r²SCAN+rVV10 run on CaK2S4U (No. 10) finished: nearest-neighbour U–S distance = 2.67 Å, nearest-neighbour Ca–S distance = 2.83 Å, nearest-neighbour K–S distance = 3.12 Å
r²SCAN+rVV10 run on Ag3AuSb4Sr2 (No. 115) finished: nearest-neighbour Ag–Sb distance = 2.66 Å, nearest-neighbour Au–Sb distance = 2.81 Å, nearest-neighbour Sr–Sb distance = 3.51 Å
DFT-r2SCAN run on AgSe3SnY (No. 63) finished: nearest-neighbour Ag–Se distance = 2.59 Å, nearest-neighbour Y–Se distance = 2.89 Å, nearest-neighbour Sn–Se distance = 2.99 Å
DFT-r2SCAN run on Ga2TaSbO8 (Cmmm) finished: nearest-neighbour Sb–O distance = 1.96 Å, nearest-neighbour Ta–O distance = 1.96 Å, nearest-neighbour Ga–O distance = 1.97 Å